DFT results

| formula | system | functional | remark | ε_vert(-1 → -2) − E_VBM(monolayer WSe2) [eV] | Franck-Condon relaxation energy in charge state -2 after the vertical transition from -1 [eV] | ε_vert(-2 → -1) − E_VBM(monolayer WSe2) [eV] | Franck-Condon relaxation energy in charge state -1 after the vertical transition from -2 [eV] | total mass-weighted displacement, -1/-2 [amu^½ Å] |
|---|---|---|---|---|---|---|---|---|
| missing Se atom near the interface between an amorphous Al2O3 overlayer and monolayer WSe2 | depth 1.6 Å in the WSe2 monolayer from interface 1, 3 W neighbours | HSE06+D3(BJ) | one site in one model; one charge is only metastable; includes a wider rearrangement of the stack; this method missed its lab check | 2.12 | 0.25 | 1.63 | 0.23 | 2.7 |
| missing W atom near the interface between an amorphous HfO2 overlayer and monolayer WSe2 | depth 3.2 Å in the WSe2 monolayer from interface 1, 6 Se neighbours | HSE06+D3(BJ) | one site in one model; the carrier is trapped on other atoms nearby; this method missed its lab check | 1.08 | 0.26 | 0.62 | 0.20 | 3.0 |